{"formula": "Ru(tmm)(CO)3 adsorbed on Ru(0001) precovered with 10.1 O per nm²", "case": "1.59 nm² cell, tmm: trimethylenemethane", "xc": "rev-vdW-DF2", "remark": "this method missed its lab check on clean surfaces; an adsorbed state may be short-lived", "shift in adsorption energy vs. the clean surface (positive if weaker) [eV]": 1.95}
{"formula": "MoO2(acac)2 adsorbed on Mo(110) precovered with 24.0 B per nm²", "case": "1.75 nm² cell, acac: acetylacetonate", "xc": "r2SCAN+rVV10//rev-vdW-DF2", "remark": "the same calculation in rev-vdW-DF2 missed its lab check on clean surfaces; a ligand has nearly left the adsorbed molecule; an adsorbed state may be short-lived; the search may have missed a lower arrangement of the layer; it binds differently on the clean surface", "shift in adsorption energy vs. the clean surface (positive if weaker) [eV]": 3.47}